Computed values

Formula	Space group	System	Functional	Remark	Result
Ca₃Pd	-	(010) film, ~10 Å thick, outermost Ca replaced by Ba	HSE06	-	calculated band gap 0.0 eV
(1 1 0) AsCuZn surface	#216	10.1 Å thin film	LDA	doubtful: it includes the strain energy of another functional's geometry	surface energy 1.0 J/m²